| compound | symmetry | theory | remark | energy of mixing from Ta2B and Ta2C in the I4/mcm structure [meV/atom] |
|---|---|---|---|---|
| tetragonal Ta₈B₃C | P422, no. 89 | r²SCAN | doubtful: the cell and its end members may not have kept one structure | -5.918 |